GeS₂ in non-crystalline form, one CO molecule, at the bottleneck of one simulation cell, centered 2.52 Å from the nearest atom of the unperturbed glass, shortest guest–host contact C···S 2.91 Å by r2SCAN+rVV10 (remark: a learned potential made the glass; one of the path's saddles is unconfirmed, so the barrier may be too low) -> distance covered in the barrier-crossing hop 4.7 angstrom, maximum displacement of any glass atom between the initial and final states of the hop 1.2 angstrom, single-jump Ea from the less stable side (coarser settings) 0.24 eV, activation energy for that single hop out of the deeper well (coarser computational settings) 0.38 eV
SiOₓ (amorphous, x = 1.5, cell formula Si₄₄O₆₆), one triplet O2 molecule, at one cell's bottleneck, in a ring of 7 Si and 5 O atoms, centred 2.14 Å from the nearest atom of the undisturbed glass, closest contact O to O 2.55 Å by r2SCAN+rVV10 (remark: the glass is a bond-switching model; the search can miss sites where the gas takes an electron or reacts) -> distance covered in the barrier-crossing hop 4.8 angstrom, maximum displacement of any glass atom between the initial and final states of the hop 0.1 angstrom, single-jump Ea from the less stable side (coarser settings) 0.73 eV, activation energy for that single hop out of the deeper well (coarser computational settings) 0.75 eV
La₂Si₂O₇ in non-crystalline form, one H2 molecule, at one cell's bottleneck, in a ring of 2 La, 4 Si and 6 O atoms, centred 1.79 Å from the nearest atom of the undisturbed glass, closest contact H to O 2.05 Å by r2SCAN+rVV10 (remark: a learned potential made the glass; bonds of the glass change) -> distance covered in the barrier-crossing hop 2.5 angstrom, maximum displacement of any glass atom between the initial and final states of the hop 0.7 angstrom, single-jump Ea from the less stable side (coarser settings) 0.16 eV, activation energy for that single hop out of the deeper well (coarser computational settings) 0.41 eV